According to r2SCAN, chalcopyrite AgAlS2 (I-42d) has a net magnetic moment μ of 0.00 μB per atom.